Simulation summary

With r2SCAN+U, we obtain for Mn4FeCr3F20 in P-1 a maximum on-site magnetic moment of 4.17 Bohr magnetons, a Js of 0.77 T and a min(E_non-FM) − EFM of -22 meV per magnetic atom.
Calculations on LiBaTaO₄ in I4̄ with HSE06 yield a computed band gap of 6.32 eV.
With r2SCAN+U, we obtain for GdRhWO₆ in P3̄1c a D_calc of 7.81 g/cm3 and an E_compound − E_competing phases of 52 meV per atom.
With evGW0 from PBE, we obtain for KAgF₂ in I4₁/amd an evGW0 direct band gap of 5.20 eV.